DFT results

r²SCAN+SOC predicts that LuThAl6 (space group P-6m2) (remark: doubtful) has a ΔH_mix relative to ThAl3 (P63/mmc) and LuAl3 (P63/mmc) of 19.61 meV per atom.